[HSE] indium lead fluoride (In2PbF4), neutral Pb-on-In antisite defect (Pb_In) in a sheet, supercell size: 28 atoms, reference: pure elements (remark: doubtful: it includes the strain energy of another functional's geometry): formation energy = 1.65 eV
[PET-OMat-S+D3(BJ) (machine-learned potential)] Ag6Ga4Al2Se9S3 [P1, No. 1]: K_0 = 43 GPa
[r²SCAN] nickel titanium germanide (Ni6TiGe4) [P-6m2, No. 187]: length of lattice vector a = 6.755 Å, unit-cell edge length c = 3.548 Å, density = 8.179 g/cm3, average nearest-neighbor distance = 2.348 Å, avg. distance from Ge to its 6 NNs = 2.364 Å
[r2SCAN+D3(BJ)-ATM+SOC] HfV2Ga4 intermetallic [I4/mmm, No. 139], (1 0 1) surface, slab thickness = 8.0 Å: work function = 4.66 eV
[GGA-PBEsol] LaRh2Si2 [I4/mmm], (100) surface, 8.2 Å film: γ_surf = 1.75 J/m2
[r2SCAN+rVV10] MoNi2Al intermetallic [P4/mmm, No. 123], (1 1 0) surface, slab thickness = 5.7 Å: work function = 4.64 eV
[r²SCAN] Au2In intermetallic [I4/mcm, No. 140], (1 0 1) surface, slab thickness = 6.8 Å: γ_surf = 0.66 J/m2
[r²SCAN] HfCrFeAl [F-43m], Os substituting for Fe, 1 in 8 (remark: doubtful): calculated widest band gap in the vicinity of the Fermi level = 0.862 eV, calculated electronic gap between occupied and empty levels = 0.862 eV
[HSEsol+SOC] rhodium cobalt selenide (Rh2CoSe6), (100)-oriented film, ~9 Å thick, indexed on the ordered crystal's axes: work function = 5.22 eV
[GGA-PBEsol] Mg3Ru2PtSn3 intermetallic [P-62m, No. 189]: second-order elastic constant C44 = 45.93 GPa, Hill-averaged Poisson ratio = 0.308, longitudinal sound velocity v_l (polycrystalline) = 4.639 km s⁻¹, speed of sound (shear waves, polycrystal) = 2.445 km s⁻¹, elastic Debye temperature θ_D = 313.6 K
[PET-OMAD-S (machine-learned potential)] magnesium zirconium nitride (MgZrN2) [I4_1/amd, No. 141], (1 1 0) surface, slab thickness = 11.0 Å: γ_surf = 2.65 J/m2
[SevenNet-l3i5 (machine-learned potential)] RbLi2AcSb2 [C2/m]: isotropic shear modulus μ (Hill approximation) = 10.11 GPa, Hill Young's modulus E_H = 25.82 GPa, second-order elastic constant C11 = 35.20 GPa, second-order elastic constant C12 = 9.99 GPa, second-order elastic constant C13 = 13.71 GPa, second-order elastic constant C33 = 28.30 GPa
[rMS-RPBEl] VCr2Mn intermetallic [F-43m, No. 216], (1 1 0) surface, slab thickness = 10.0 Å (remark: doubtful: the run may have ended in a false, metastable or unconverged electronic or spin state): work function = 4.48 eV
[GGA-PBEsol] cobalt silicide (Co2Si3) [P-3m1, No. 164], (0001) surface, slab thickness = 18.5 Å: work function = 4.72 eV
[r²SCAN] PbCdSn2Te4 [P2/m], Sb substituting for Pb, 1 in 4: length of lattice vector a = 7.752 Å, b-axis length = 4.483 Å, unit-cell edge length c = 7.782 Å, mean distance between the dopant and its 6 nearest neighbours = 3.133 Å, volume change per atom = -0.610 %
[HSE] ZnCu3Sn3SiP8 [C2] (remark: doubtful: it includes the strain energy of another functional's geometry): ΔE_f = -0.04 eV atom⁻¹